Computed values

α-AlF₃(01-12) at the pentacoordinated surface site, ligand transfer F* + SiCl(CH3)3 → Cl* + SiF(CH3)3, which hands Cl to a top Al atom (originally bonded to 5 F), 1.92 nm² cell | r2SCAN+rVV10 | Cl-Al distance at the transition state (a bond that the reaction forms): 2.27 Å | Si-F distance at the transition state (a bond that the reaction forms): 2.01 Å | Si-Cl distance at the transition state (a bond that the reaction breaks): 2.58 Å | lower bound on the transition state's imaginary frequency: 109 cm-1
AlN(0001), with three F for every four top Al atoms, ligand transfer F* + BCl3 → Cl* + BFCl2, which hands Cl to a top Al atom (originally bonded to 3 N and 3 F), 1.33 nm² cell | r2SCAN+rVV10 (remark: the polar slab has an unscreened field) | Cl-Al distance at the transition state (a bond that the reaction forms): 2.16 Å | B-F distance at the transition state (a bond that the reaction forms): 1.38 Å | B-Cl distance at the transition state (a bond that the reaction breaks): 2.84 Å | F-Al distance at the transition state (a bond that the reaction breaks, shorter of two): 1.93 Å | F-Al distance at the transition state (a bond that the reaction breaks, longer of two): 3.51 Å | lower bound on the transition state's imaginary frequency: 72 cm-1